DFT results

amorphous SiO2 with 4.1×10¹⁴ OH/cm², reaction OH* + ethanedithiol → C2H5S2* + H2O (ethanedithiol = 1,2-ethanedithiol), 1.45 nm² slab cell, gas phase at 10 Pa by transition-state theory on r²SCAN+rVV10 (remark: this method missed its lab check on sticking probabilities; one patch of a glass that a learned potential made; the slab has a lower form) => Arrhenius E_a of the reaction from the adsorbed state at 250 °C 1.58 eV, log10 of the frequency factor for reaction of the adsorbed molecule in s⁻¹ at 250 °C 10.3, log10 of the surface reaction rate constant relative to the adsorbed state, k in s⁻¹, T = 250 °C -4.9, log k_b (base 10, backward reaction, s⁻¹) at 250 °C 2.5, decadic logarithm of the reaction probability per incident molecule at 250 °C -13.9
amorphous HfO2 with 6.7×10¹⁴ OH/cm², reaction O-H* + Ru(EtCp)2 → O-Ru(EtCp)* + EtCpH (Ru(EtCp)2 = bis(ethylcyclopentadienyl)ruthenium) at a full inhibitor layer of butanethiol (bound by BuSH + OH* → C4H9S* + H2O; 3.3 per nm²), less one molecule per cell,, 1.19 nm² slab cell, gas phase at 10 Pa by transition-state theory on rev-vdW-DF2//r²SCAN+rVV10 (remark: not checked against measurements; a lower path may exist; one patch of a glass that a learned potential made; with estimated vibrations) => Arrhenius E_a of the reaction from the adsorbed state at 250 °C 2.22 eV, log10 of the surface reaction rate constant relative to the adsorbed state, k in s⁻¹, T = 250 °C -8.9, log k_b (base 10, backward reaction, s⁻¹) at 250 °C 4.7, log10 of the site-normalized forward reaction rate in s⁻¹ at 250 °C, treating the reaction as irreversible -14.5
amorphous Si3N4 with 4.3 NH2 and 4.3 NH per 100 Å² of surface, reaction N-H* + Ru(EtCp)(dmpd) → N-Ru(EtCp)* + Hdmpd (Ru(EtCp)(dmpd) = (2,4-dimethylpentadienyl)(ethylcyclopentadienyl)ruthenium) at a full inhibitor layer of acetic acid (bound by AcOH + NH2* → C2H3O2* + NH3; 4.3 per nm²), less one molecule per cell,, 1.16 nm² slab cell, gas phase at 10 Pa by transition-state theory on HSE06-D3(BJ)//r²SCAN+rVV10 (remark: not checked against measurements; from a constrained structure, not a true saddle; its edge-sharing tetrahedra may be unusually reactive; one patch of a glass that a learned potential made; the slab has a lower form; with estimated vibrations) => Arrhenius E_a of the reaction from the adsorbed state at 250 °C 3.22 eV, log10 of the surface reaction rate constant relative to the adsorbed state, k in s⁻¹, T = 250 °C -16.7, log k_b (base 10, backward reaction, s⁻¹) at 250 °C 5.3, decadic logarithm of the reaction probability per incident molecule at 250 °C -26.4
bare ruthenium(0001), reaction HfCp(NMe2)3 → C11H22HfN3* + H* (by C-H scission; HfCp(NMe2)3 = (cyclopentadienyl)tris(dimethylamido)hafnium) at a full inhibitor layer of trichloro(propyl)silane (bound by Si(nPr)Cl3 → SiC3H7Cl* + 2 Cl*; 1.3 per nm²), less one molecule per cell,, 1.57 nm² slab cell, gas phase at 10 Pa by transition-state theory on optB88-vdW//r²SCAN+rVV10 (remark: not checked against measurements; the inhibitors move aside, over an unknown barrier; with estimated vibrations) => Arrhenius E_a of the reaction from the adsorbed state at 250 °C 0.46 eV, log10 of the surface reaction rate constant relative to the adsorbed state, k in s⁻¹, T = 250 °C 8.7, log k_b (base 10, backward reaction, s⁻¹) at 250 °C 5.1, decadic logarithm of the reaction probability per incident molecule at 250 °C 0.0
amorphous Al2O3 with 7.2×10¹⁴ OH/cm², reaction O-H* + MoO2Cl2 → O-MoO2Cl* + HCl at a full inhibitor layer of isopropanol (bound by iPrOH + OH* → C3H7O* + H2O; 3.6 per nm²), 1.11 nm² slab cell, gas phase at 10 Pa by transition-state theory on HSE06-D3(BJ)//r²SCAN+rVV10 (remark: not checked against measurements; one patch of a glass that a learned potential made; the slab has a lower form; with estimated vibrations) => Arrhenius E_a of the reaction from the adsorbed state at 400 °C 0.65 eV, log10 of the surface reaction rate constant relative to the adsorbed state, k in s⁻¹, T = 400 °C 8.4, log k_b (base 10, backward reaction, s⁻¹) at 400 °C 11.8, decadic logarithm of the reaction probability per incident molecule at 400 °C -5.9
bare tungsten(110), reaction HfCl4 → HfCl3* + Cl* at a full inhibitor layer of trimethoxy(propyl)silane (bound by Si(nPr)(OMe)3 → SiC5H13O2* + CH2O* + ½ H2; 2.0 per nm²), 1.48 nm² slab cell, gas phase at 10 Pa by transition-state theory on rev-vdW-DF2//r²SCAN+rVV10 (remark: not checked against measurements; a lower path may exist; from a constrained structure, not a true saddle; the inhibitors move aside, over an unknown barrier; the top may be a constrained point on the way into the layer; with estimated vibrations) => Arrhenius E_a of the reaction from the adsorbed state at 250 °C 1.39 eV, log10 of the surface reaction rate constant relative to the adsorbed state, k in s⁻¹, T = 250 °C 0.0, log k_b (base 10, backward reaction, s⁻¹) at 250 °C 5.1, log10 of the site-normalized forward reaction rate in s⁻¹ at 250 °C, treating the reaction as irreversible -0.1